DFT results

1. Sc$_{12}$Co$_2$Ru$_2$IrSn (Immm, No. 71): r²SCAN volume 20.1 Å^3/atom
2. V$_2$Ni$_2$Pt (Immm, No. 71): r²SCAN signed distance to the hull of all other phases (positive above) 59 meV/atom, electronic density of states at the Fermi level N(E$_F$) 0.80 per eV per atom